With HSE06-D3(BJ)//r²SCAN+rVV10, we obtain for an inhibitor layer of 1-hexyne (bound by BuCCH + OH* → C6H9* + H2O) on amorphous HfO2 film surface with an areal OH density of 6.7/nm² (1.19 nm² supercell) (remark: r2SCAN+rVV10 missed its lab check on layers' densities and losses; one patch of a glass that a learned potential made) a reaction energy per added molecule (from 0 to 0.8 per nm²) of 0.15 eV, a reaction energy per added molecule (from 0.8 to 1.7 per nm²) of 0.46 eV, a reaction energy per added molecule (from 1.7 to 2.5 per nm²) of 0.49 eV, a reaction energy per added molecule (from 2.5 to 3.3 per nm²) of 0.60 eV and a reaction energy per added molecule (from 3.3 to 4.2 per nm²) of 0.92 eV.
Calculations on an ordered monolayer of the amine C4H11N (R-NH2 → RNH2*, R = butyl) on bare Cu(111) with r²SCAN+rVV10 on rev-vdW-DF2 geometries (remark: not checked against measurements; a small difference, which magnifies errors) yield a reaction energy per added molecule (on going from 3.64 to 4.55 per nm², negative if favourable) of -0.6 eV.
Calculations on an inhibitor layer of benzaldehyde (bound by benzaldehyde + H* → C7H7O*) on amorphous SiO2 film surface with an areal OH density of 4.1/nm² (1.45 nm² supercell) with optB88-vdW//r²SCAN+rVV10 (remark: r2SCAN+rVV10 missed its lab check on layers' densities and losses; one patch of a glass that a learned potential made; the slab has a lower form; this layer may not form) yield a reaction energy per added molecule (from 0 to 0.7 per nm²) of -1.01 eV, a reaction energy per added molecule (from 0.7 to 1.4 per nm²) of -0.54 eV, a reaction energy per added molecule (from 1.4 to 2.1 per nm²) of -0.52 eV, a reaction energy per added molecule (from 2.1 to 2.8 per nm²) of -0.60 eV, a reaction energy per added molecule (from 2.8 to 3.4 per nm²) of -0.63 eV and a reaction energy per added molecule (from 3.4 to 4.1 per nm²) of 0.45 eV.
Calculations on an inhibitor layer of tris(dimethylamino)(methyl)silane (bound by SiMe(NMe2)3 + H* → SiC5H15N2* + C2H7N) on amorphous Al2O3 film surface with an areal OH density of 7.2/nm² (1.11 nm² supercell) with HSE06-D3(BJ)//r²SCAN+rVV10 (remark: r2SCAN+rVV10 missed its lab check on layers' densities and losses; one patch of a glass that a learned potential made; the full layer is bonded otherwise than a lone molecule; the slab has a lower form) yield a reaction energy per added molecule (from 0.9 to 1.8 per nm²) of -1.48 eV and a reaction energy per added molecule (from 1.8 to 2.7 per nm²) of -0.33 eV.
With BEEF-vdW on rev-vdW-DF2 geometries, we obtain for an ordered monolayer of the amine C18H39N (R-NH2 → RNH2*, R = octadecyl) on bare W(110) (remark: not checked against measurements; a small difference, which magnifies errors) a reaction energy per added molecule (on going from 3.54 to 4.04 per nm², negative if favourable) of -0.6 eV and a reaction energy per added molecule (on going from 4.04 to 4.72 per nm², negative if favourable) of -3.6 eV.